Simulation summary

[transition-state theory on rev-vdW-DF2//r²SCAN+rVV10 (no better than guessing on published processes)] clean Ru(0001) compared with amorphous Al₂O₃ with an OH density of 7.2 nm⁻², initial uptake of tricarbonyl(1,3-cyclohexadiene)ruthenium with no inhibitor, precursor partial pressure 10 Pa (remark: this method missed its lab check on sticking probabilities; first steps on ideal surfaces, not a film's selectivity; one patch of a glass that a learned potential made; the slab has a lower form; this approach missed its lab check on selectivity; uptake on Ru(0001) may be too high): orders of magnitude by which uptake on Ru(0001) is faster than on Al₂O₃ at 150 °C = 14.3, orders of magnitude by which uptake on Ru(0001) is faster than on Al₂O₃ at 250 °C = 12.5, orders of magnitude by which uptake on Ru(0001) is faster than on Al₂O₃ at 350 °C = 11.3